Calculated properties

Q: What does ωB97M-V//ωB97X-D3(BJ) give for the product-complex minimum on the gas-phase potential energy surface for the protolysis GaF3 + HBr → GaBrF2 + HF (in the singlet electronic state) (remark: not checked against measurements)?
A: The ΔH(298 K) relative to separated reactants is -94.8 kJ/mol.

Task: estimate the ωB97M-V//ωB97X-D3(BJ) result for an intermediate of the gas-phase ligand exchange Sc(N(CH3)2)3 + BH3 → ScH(N(CH3)2)2 + BH2N(CH3)2 (in the singlet state, with the new bonds and those yet to be cleaved) (remark: not checked against measurements).
Answer: ΔH(298 K) relative to separated reactants -243.0 kJ/mol